| formula | symmetry | system | functional | remark | calculated energy band gap [eV] | lab value |
|---|---|---|---|---|---|---|
| Ir5Sn2 | P4/mmm | - | HSE06 | - | 0.00 | - |
| hafnium triselenide | P21/m | - | HSE03 | - | 0.80 | optical gap 1.02 eV (ZrSe3 type, diffuse reflectance spectroscopy) |
| silver gallium disulfide | P3m1 | - | HISS | - | 2.21 | AgGaS2 (I-42d): band gap 2.73 eV |
| Mn3PtN | P-4m2 | - | PBEsol | - | 0.00 | - |
| Sc4As2Se3 | C2/m | +3% axial strain in the [010] direction | PBEsol | - | 0.00 | - |
| hexagonal gadolinium sesquioxide | P-3m1 | under biaxial strain of +1.5% in the (10-10) plane | DD-r²SCANH | doubtful: the k-points may have missed a band edge, or a crossing of bands | 6.10 | unstrained Gd2O3 (bixbyite, Ia-3): band gap 5.3 eV |
| Fe3GaC2 | P63/mmc | - | HISS | - | 0.00 | - |
| NaLi3H4Se4 | P2 | - | HSE06 | - | 3.83 | - |